1. gallium nitride (space group P6$_{3}$mc), ordered alloy with Si substituting for 1 of 8 N atoms, wurtzite structure, neutral Ga8N7Si cell of symmetry P3m1, in tension along [0001], other stresses relaxed: RPBE (remark: not checked against measurements; earlier instabilities weren't tested) ideal tensile strength σ$_{ideal}$ at the first Cauchy stress maximum 16.2 GPa, nominal tensile strain at the stress maximum 9.3 %, change in ideal tensile strength relative to the pure host -37.9 %
2. silicon (space group Fd$\bar{3}$m), in tension along [100], other stresses relaxed: PBEsol (remark: the same calculation in r2SCAN missed its lab check) ideal tensile strength σ$_{ideal}$ at the first Cauchy stress maximum 25.7 GPa
3. interstitial C at the Σ9 (114)[1-10] symmetric tilt grain boundary in bcc Mo, one C atom per 0.21 nm² of boundary, pulled along its normal at 0 K with the lateral lattice held, 36-site bicrystal 4.5 Å across at its narrowest with boundaries 14 Å apart: RPBE (remark: not checked against measurements; usually a few % past an instability) theoretical strength σ$_{th}$ (maximum normal stress in tension) 33.8 GPa
4. Ru (space group P63/mmc), under a constant hydrostatic pressure of 8 GPa, in tension along [2-1-10], other stresses relaxed, stress and strain counted from the hydrostatic state: r²SCAN (remark: not checked against measurements) ideal tensile strength σ$_{ideal}$ at the first Cauchy stress maximum 33.8 GPa, nominal tensile strain at the stress maximum 12.5 %
5. aluminum nitride (space group P6$_{3}$mc), wurtzite structure, under a constant hydrostatic tension of 2 GPa, in tension along [0001], other stresses relaxed, stress and strain counted from the hydrostatic state: r²SCAN (remark: not checked against measurements) ideal tensile strength σ$_{ideal}$ at the first Cauchy stress maximum 40.2 GPa, nominal tensile strain at the stress maximum 15 %
6. ruthenium monosilicide (space group Pm$\bar{3}$m), in tension along [110], other stresses relaxed: RPBE (remark: the same calculation in r2SCAN missed its lab check; in r2SCAN an instability sets in before the peak) ideal tensile strength σ$_{ideal}$ at the first Cauchy stress maximum 28.7 GPa
7. tungsten (space group Im$\bar{3}$m), under a constant hydrostatic tension of 2 GPa, in tension along [111], other stresses relaxed, stress and strain counted from the hydrostatic state: RPBE (remark: not checked against measurements) ideal tensile strength σ$_{ideal}$ at the first Cauchy stress maximum 37.0 GPa, nominal tensile strain at the stress maximum 25 %
8. nickel monosilicide (space group Pnma), MnP-type structure, axes b < a < c, in tension along [011], other stresses relaxed: PBEsol (remark: the same calculation in r2SCAN missed its lab check; the functionals may not fail in the same way; not well converged with the k-mesh, so an early peak may not be real) ideal tensile strength σ$_{ideal}$ at the first Cauchy stress maximum 9.91 GPa
9. gallium arsenide (space group F$\bar{4}$3m), ordered alloy with Sc substituting for 1 of 8 Ga atoms, neutral Ga7ScAs8 cell of symmetry F-43m, in tension along [111], other stresses relaxed: RPBE (remark: not checked against measurements; earlier instabilities weren't tested) ideal tensile strength σ$_{ideal}$ at the first Cauchy stress maximum 7.83 GPa, nominal tensile strain at the stress maximum 12.5 %, change in ideal tensile strength relative to the pure host -18.1 %
10. fcc Ag Σ5(310)[001] STGB (Ga on a host site at the boundary), one Ga atom per 0.27 nm² of boundary, pulled along its normal at 0 K with the lateral lattice held, 40-site bicrystal 4.1 Å across at its narrowest with boundaries 13 Å apart: RPBE (remark: not checked against measurements; usually a few % past an instability) theoretical strength σ$_{th}$ (maximum normal stress in tension) 6.5 GPa